crystal	space group	system	functional	result
GeSe₂O₆	P2₁/c, monoclinic	-1% biaxial strain in the (100) plane	HSE06+BSE	Eb^exc of the direct-exciton ground state 0.816 eV; E_opt (first bright exciton) 5.117 eV; refractive index at λ = 589 nm from the Bethe–Salpeter equation 1.974
L10 CuPd	P4/mmm, tetragonal	-	r2SCAN	theoretical density 10.63 g/cm^3; average nearest-neighbour interatomic distance 2.584 Å; lattice constant a 2.983 Å; unit-cell edge length c 2.985 Å; shortest Pd–X distance (X any atom) 2.584 Å